DFT results

crystal; system; method; remark; result
reaction HCOOH* → HCO* + OH* on Ru(10-15) precovered with 1.2 dmbd per nm²; 1.69 nm² cell, dmbd: 2,3-dimethylbutadiene; r²SCAN+rVV10//rev-vdW-DF2; "not checked against measurements; an adsorbed state may be short-lived"; ΔE_rxn (species adsorbed separately) -1.28 eV
amorphous HfO2 with 6.7 OH per nm²; reaction O-H* + HfCp(NMe2)3 → O-Hf(C5H5)(NMe2)2* + HNMe2 (first ligand exchange), 1.19 nm² cell; r²SCAN+rVV10; "not checked against measurements; one patch of a glass that a learned potential made"; "ΔE_rxn (separated reactants → separated products) -1.92 eV; reaction energy from isolated reactants to adsorbed products (before desorption) -2.61 eV; desorption energy of the gas-phase product 0.69 eV"
reaction ScCp2Cl* → Sc(cyclo[CCHCHCHCH])CpCl* + H* on Sc/Si-terminated ScSi(010) (axes c < a < b); -; rev-vdW-DF2; this method puts whole depositions too far uphill; ΔE_rxn (species adsorbed separately) -0.56 eV
transfer of an acetylacetonate ligand from Rh(acac)(CO)2* to the Rh(100) surface, leaving Rh(CO)2*; acac: acetylacetonate; r²SCAN+rVV10//rev-vdW-DF2; this method puts whole depositions too far uphill; ΔE_rxn (species adsorbed separately) 0.22 eV
the reaction SiH4* → SiH3* + H* on Si-terminated NiSi2(111) precovered with 13.0 Ni per nm²; 1.15 nm² cell; optB88-vdW//rev-vdW-DF2; not checked against measurements; ΔE_rxn (species adsorbed separately) -0.29 eV
the reaction CH3CH(CH)NCHCNC(CH3)CH3* → CH3C(CH3)NCCHN* + CH3CHCH* on Co/Si-terminated CoSi2(110); -; rev-vdW-DF2; not checked against measurements; ΔE_rxn (species adsorbed separately) -0.40 eV
the reaction SiCl2CH3* → CH3* + SiCl2* on Si/Ti-terminated C54-TiSi2(131) (axes a < b < c); -; r²SCAN+rVV10//rev-vdW-DF2; not checked against measurements; ΔE_rxn (species adsorbed separately) -0.21 eV
transfer of one I atom from adsorbed cyclo[CH(SiI)CHCHCHCH] to the surface, giving cyclo[CH(Si)CHCHCHCH]*, on the silicon-terminated (110) facet of Mo5Si3; -; optB88-vdW//rev-vdW-DF2; "not checked against measurements; a bond is so stretched that an adsorbate may be little more than its pieces"; ΔE_rxn (species adsorbed separately) -0.65 eV
Si(100)-(2×1):H with one H per dimer atom; etch step (*Si)2(*SiH)Si• + SF4(g) → (*Si)2(*SiH)SiF + SF3(g) (the dangling bond taking F from SF4), cell area 1.18 nm²; rev-vdW-DF2//r²SCAN+rVV10; "not checked against measurements; a structure isn't fully relaxed"; "ΔE (separated reactants → separated products) -1.73 eV; desorption energy of the gas-phase product 0.31 eV"
amorphous SiOCN with 11 at.% H (Si40O40N18C10H14 model); reaction Si-O + H2S → Si-SH + H-O of one molecule with one Si-O bond, for one 1.63 Å Si–O bond chosen for its low-energy transition state, attacked Si coordinated by 4 O, leaving O by 2 Si, Si–O–Si angle 156°; r²SCAN+rVV10; "this method missed its lab check on reaction energies; the glass is a bond-switching model"; net reaction energy E_rxn (reference: molecule in vacuum and empty glass matrix, negative values favorable) 0.19 eV
dissociation of adsorbed AlH3(N(CH3)3) into adsorbed AlH3 and adsorbed N(CH3)3 on Al/Ru-terminated RuAl(110); -; r²SCAN+rVV10//rev-vdW-DF2; "this method puts whole depositions too far uphill; the slab's lower magnetic state isn't used"; ΔE_rxn (species adsorbed separately) 0.08 eV
surface reaction CH3CH_ads → CH3_ads + CH_ads on Ni2Al3(10-11), Al termination; -; RPBE//rev-vdW-DF2; not checked against measurements; ΔE_rxn (species adsorbed separately) -0.89 eV
CH3NH2* dissociating to CH3* + NH2* on Mo/Si-terminated tetragonal MoSi2 (110); -; rev-vdW-DF2; not checked against measurements; ΔE_rxn (species adsorbed separately) -0.15 eV
reaction Hf(CH3O)(MeCp)2(NH2)* + H* → Hf(MeCp)2(NH2)* + CH3OH* on Hf/N-terminated HfN(100); -; RPBE//rev-vdW-DF2; this method puts whole depositions too far uphill; ΔE_rxn (species adsorbed separately) 1.69 eV
SiH3Cl* → SiH2Cl* + H* on NiSi(111) (Ni/Si-terminated) with 1.3 nm⁻² of preadsorbed N,N'-diisopropylacetamidinate; 1.54 nm² cell, iPr-amd: N,N'-diisopropylacetamidinate; RPBE//rev-vdW-DF2; "not checked against measurements; an adsorbed state may be short-lived"; ΔE_rxn (species adsorbed separately) -0.69 eV
otherwise H-terminated InN(0001); reaction GaCH3(g) + NH2* → NH(GaH(CH3))* (insertion in a surface bond) at a surface In atom, 0.75 ML H coverage, H on an adjacent In, 1.30 nm² surface cell; RPBE//r²SCAN+rVV10; "not checked against measurements; the surface rearranged as it relaxed"; overall reaction energy, from the separated reactants to the product -0.87 eV